DFT results

Crystal & Symmetry & Case & Functional & Remark & Result \\
\hline
Al$_4$Sb$_3$As & P$\bar{4}$3m, cubic & Zn$_\text{i}$, ordered alloy & r2SCAN+rVV10 with HSE06 band edges & a lower state may be missing; such peaks were too low in GaN & luminescence band maximum for radiative capture of a hole by the defect with charge 0 0.72 eV \\
Al$_7$InN$_8$ & Cm, monoclinic & Re$_\text{Al}$, ordered alloy, Wyckoff position 4b, coordinated by 4 N at an average distance of 1.90 Å & r2SCAN with HSE06 band edges & such peaks were too low in GaN & luminescence band maximum for radiative capture of a hole by the defect with charge +1 1.65 eV \\
Zn$_4$SeS$_3$ & P$\bar{4}$3m, cubic & Ta$_\text{Zn}$, ordered alloy & r2SCAN with HSE06 band edges & such peaks were too low in GaN & emission peak energy for radiative electron capture in charge state +2 1.55 eV \\
Al$_2$SbAs & P$\bar{4}$m2, tetragonal & Zn$_\text{i}$, ordered alloy & r2SCAN+rVV10 with HSE06 band edges & a lower state may be missing; such peaks were too low in GaN & luminescence band maximum for radiative capture of a hole by the defect with charge 0 0.80 eV \\
zincblende zinc sulphide & F$\bar{4}$3m, cubic & C$_\text{S}$ & r2SCAN with HSE06 band edges & such peaks were too low in GaN & luminescence band maximum for radiative capture of a hole by the defect with charge -2 1.60 eV \\
zircon-type hafnium orthosilicate & - & Pb$_\text{Si}$ & r2SCAN with HSE06 band edges & a charge may not be stable; such peaks were too low in GaN & luminescence band maximum for radiative capture of a hole by the defect with charge -1 2.88 eV \\
Al$_3$InAs$_4$ & P$\bar{4}$3m, cubic & Pb$_\text{In}$, ordered alloy & r2SCAN with HSE06 band edges & such peaks were too low in GaN; this method missed its lab check on levels & luminescence band maximum for radiative capture of a hole by the defect with charge 0 1.30 eV \\
InAl3P4 & P-43m & Bi on Al's site, an ordered alloy & r2SCAN with HSE06 band edges & such peaks were too low in GaN & emission peak energy for radiative electron capture in charge state +1 1.06 eV \\
rhombohedral bismuth(III) telluride & - & Ru$_\text{Bi}$ & r2SCAN+rVV10 with HSE06 band edges & a charge may not be stable; such peaks were too low in GaN; this method missed its lab check on levels & emission peak energy for radiative electron capture in charge state 0 0.41 eV \\
YAG (yttrium aluminum garnet) & Ia$\bar{3}$d, cubic & K$_\text{Y}$ & r2SCAN with HSE06 band edges + a polaron self-interaction correction & such peaks were too low in GaN & emission peak energy for radiative electron capture in charge state -1 2.89 eV \\
silicon carbodiimide nitride & Aea2, orthorhombic & Se$_\text{N}$, substitutional site 8b, coordination number 1 with C ligands, mean bond length at the site 1.21 Å & r2SCAN with HSE06 band edges & such peaks were too low in GaN; this method missed its lab check on levels & emission peak energy for radiative electron capture in charge state +1 1.73 eV \\
corundum-type gallium(III) oxide & - & S$_\text{O}$ & r2SCAN with HSE06 band edges & an unsure finite-size correction; such peaks were too low in GaN & emission peak energy for radiative electron capture in charge state +5 1.94 eV \\
zircon-type ZrSiO$_4$ & - & Mn$_\text{i}$ & r2SCAN with HSE06 band edges & a lower state may be missing; such peaks were too low in GaN & luminescence band maximum for radiative capture of a hole by the defect with charge +1 3.12 eV \\
boron carbide & Cm, monoclinic & Mn$_\text{i}$ & r2SCAN with HSE06 band edges & a lower state may be missing; such peaks were too low in GaN & emission peak energy for radiative electron capture in charge state +1 1.80 eV \\
Zn$_3$MgSe$_4$ & P$\bar{4}$3m, cubic & Ge$_\text{Mg}$, ordered alloy & r2SCAN with HSE06 band edges & such peaks were too low in GaN & emission peak energy for radiative electron capture in charge state +2 0.84 eV \\